Computed values

an isolated pair of neutral F and K atoms, lowest electronic state found, the interaction energy over the bare nuclei's repulsion | scalar-relativistic r2SCAN (remark: not checked against measurements) | Coulomb screening function at an internuclear distance of 0.4 Å: 0.132 | Coulomb screening function at an internuclear distance of 0.45 Å: 0.112 | Coulomb screening function at an internuclear distance of 0.5 Å: 0.0944 | Coulomb screening function at an internuclear distance of 0.6 Å: 0.0629 | Coulomb screening function at an internuclear distance of 0.7 Å: 0.0411 | Coulomb screening function at an internuclear distance of 0.8 Å: 0.0272
isolated neutral F–Ar diatomic system, pair potential normalized to the Coulomb repulsion of the bare nuclei, lowest electronic state obtained | scalar-relativistic r2SCAN (remark: not checked against measurements) | Coulomb screening function at an internuclear distance of 1.4 Å: 0.00353 | Coulomb screening function at an internuclear distance of 1.5 Å: 0.00249 | Coulomb screening function at an internuclear distance of 1.6 Å: 0.00168 | Coulomb screening function at an internuclear distance of 1.8 Å: 0.000658 | Coulomb screening function at an internuclear distance of 2 Å: 0.000164 | Coulomb screening function at an internuclear distance of 2.2 Å: -3.72e-05
isolated neutral Br–Y diatomic system, pair potential normalized to the Coulomb repulsion of the bare nuclei, lowest electronic state obtained | scalar-relativistic r2SCAN (remark: not checked against measurements) | Coulomb screening function at an internuclear distance of 2.2 Å: -0.000396
isolated neutral He–Mn diatomic system, pair potential normalized to the Coulomb repulsion of the bare nuclei, lowest electronic state obtained | scalar-relativistic r2SCAN (remark: not checked against measurements) | Coulomb screening function at an internuclear distance of 0.05 Å: 0.696 | Coulomb screening function at an internuclear distance of 0.07 Å: 0.617 | Coulomb screening function at an internuclear distance of 0.1 Å: 0.522 | Coulomb screening function at an internuclear distance of 0.125 Å: 0.460 | Coulomb screening function at an internuclear distance of 0.15 Å: 0.410 | Coulomb screening function at an internuclear distance of 0.2 Å: 0.328